Computed values

[HSE06-D3(BJ)//r2SCAN+rVV10] NH2-terminated α-cristobalite SiO2(101) surface (4.9 groups per nm²), reaction N-H* + HfCl4 → N-HfCl3* + HCl (first ligand exchange), periodic surface cell, 1.63 nm² (remark: not checked against measurements; the surface is metastable, as it has a lower form): adsorption energy before reaction (negative if bound) = -1.81 eV, reaction energy with both reactants and products at infinite separation = -0.38 eV, reaction energy ΔE, separated reactants → adsorbed products (before desorption) = -0.70 eV, energy of desorption of the gaseous product = 0.32 eV
[r2SCAN+rVV10] hydrogen-terminated silicon (110) with one Si-H bond per top-layer atom, etch step (*Si)(*SiH)2SiH + CF2(g) → (*Si)(*SiH)SiH-CF2-*SiH (CF2 inserting into the Si-Si chain bond), supercell cross-section 1.25 nm² (remark: not checked against measurements): reactant adsorption energy (negative if bound) = -0.16 eV, reaction energy from separated reactants to product = -1.57 eV